First-principles data

Calculations on the Y-Pd-Hg compound Y₃PdHg₂ [P3̄m1] with DFT-LDA yield a formation enthalpy of -0.72 eV atom⁻¹. With HSE06 hybrid DFT, we obtain for the Ni-Pd-Ga-Al compound NiPdGaAl [F4̄3m] (remark: doubtful: it includes the strain energy of another functional's geometry) a formation enthalpy of -0.70 eV atom⁻¹. With DFT-LDA, we obtain for Nb2W2O11 [R-3m] (remark: doubtful: it includes the strain energy of another functional's geometry) a formation enthalpy of -2.70 eV atom⁻¹. Calculations on CoNiAgAl [Pmm2] with PET-OMat-S (machine-learned potential) yield a formation enthalpy of 0.01 eV atom⁻¹. With AM05, we obtain for InSbO₃ [R3m] a formation enthalpy of -1.35 eV atom⁻¹. With DFT (PBEsol), we obtain for Hf2MoPd [P4/mmm] a formation enthalpy of -0.45 eV atom⁻¹. Calculations on titanium tin tantalum selenide (TiSnTaSe₆) [P3m1] with rVV10 yield a formation enthalpy of -0.66 eV atom⁻¹. With r2SCAN meta-GGA, we obtain for CaLaAgCu [F-43m] a formation enthalpy of -0.19 eV atom⁻¹. With DFT (PBEsol), we obtain for SrScAlTeSe3 [Aem2] a formation enthalpy of -1.34 eV atom⁻¹. With vdW-DF, we obtain for NaMoCl6 [R-3] a formation enthalpy of -1.52 eV atom⁻¹. With PET-OMAD-S (machine-learned potential), we obtain for calcium magnesium arsenide (CaMg₅As₄) [P3̄m1] a formation enthalpy of -0.78 eV atom⁻¹. Calculations on barium platinum tin germanide (BaPtSnGe₂) [I4mm] with MACE-MPA-0 (machine-learned potential) yield a formation enthalpy of -0.63 eV atom⁻¹. With HSE06 hybrid DFT, we obtain for TiSTe [P6̄m2] (remark: doubtful: it includes the strain energy of another functional's geometry) a formation enthalpy of -0.92 eV atom⁻¹. With r2SCAN meta-GGA, we obtain for Li₂CdSnTe₂Se₂ [Fmm2] a formation enthalpy of -0.79 eV atom⁻¹. With HSE06 hybrid DFT, we obtain for BaHgGa2Al [I-4m2] a formation enthalpy of -0.42 eV atom⁻¹. With DFT (PBEsol), we obtain for the Mg-In-Ga compound Mg₂InGa [P4/mmm] a formation enthalpy of -0.13 eV atom⁻¹.